First-principles data

[r2SCAN, from the Fermi surface] tetragonal ZrGeSb in P4/nmm: mean plasma frequency = 4.43 eV
[DFT (r2SCAN)] trigonal Ba6Pt2Zn in P-31m: energy of formation = -0.51 eV per atom
[strained cells' stresses (r2SCAN+rVV10)] rhombohedral BaPb3Te4 in R-3m, temperature: 600, bands: hse06, carriers: holes, doping: 19: longitudinal modulus, as AMSET was given it = 73 GPa
[DFT (r2SCAN)] orthorhombic Sc3RuSi3 in Pnma, (001) slab: work function = 3.54 eV